DFT results

crystal & space group & system & method & remark & result \\
\hline
monoclinic Cd$_4$ZnS$_3$Se$_2$(010) surface & #8 & 4.1 Å film & BEEF-vdW & - & conduction band minimum below the vacuum level 4.05 eV \\
FePt4 & I4/m & (110) surface, 8.7 Å film & PBEsol+DMFT & - & largest long-lived d-shell local moment in the paramagnetic state 2.915 Bohr magnetons; largest unscreened (instantaneous) d-shell local moment 3.058 Bohr magnetons \\
TaSi2 & P3212 & Cu substituting for Ta, 1 in 9 & GGA-PBEsol & - & energy of substitution 3.16 eV \\
monoclinic Fe$_3$Pt$_6$MnNi$_2$ & #12 & - & r²SCAN+rVV10 & not the ground state & volume per atom 13.7 Å³/atom \\
Ba2ZrRhO6 & Fm-3m & Hf substituting for Zr, 1 in 4 & mBEEF & - & density of states N(E) averaged over approximately E$_F$ ± 0.4 eV 0.385 states/eV per atom; degree of spin polarisation around E$_F$ -51.85 %; net spin magnetic moment per cell 3.998 Bohr magnetons; largest on-site spin moment 0.563 Bohr magnetons \\
YRh$_2$Ga$_2$ & - & slab cut parallel to the (100) plane, about 8 Å thick (on the ordered crystal's own axes) & OFR2 & - & density of states N(E) averaged over approximately E$_F$ ± 0.2 eV 0.484 states/eV per atom \\
HfZrTiS6 & Cm & sheet, 2 layers & optB88-vdW & - & IP 6.54 eV \\
trigonal NaHf$_2$N$_3$ & #164 & Sr$_\text{Na}$ center, 1 in 4 & HSE & doubtful: it includes the strain energy of another functional's geometry & energy of substitution -0.23 eV \\